DFT results

We ran optB88-vdW//rev-vdW-DF2 on the reaction PtF6* → PtF5* + F* on Pt(111) (remark: the same calculation in rev-vdW-DF2 missed its lab check) and found that its activation barrier from the adsorbed reactant is 0.87 eV and its energy of the transition state relative to the gas-phase reactant is -2.56 eV.

We ran detailed balance with unit sticking on rev-vdW-DF2 on Ni(acac)2 adsorbed on Al-terminated Ni2Al3(10-11) (acac: acetylacetonate) (remark: this method missed its lab check on binding energies) and found that its log10 of the desorption rate constant in s⁻¹ (200 °C) is -39.5, its log10 of the desorption rate constant in s⁻¹ (300 °C) is -29.3 and its log10 of the desorption rate constant in s⁻¹ (400 °C) is -22.1.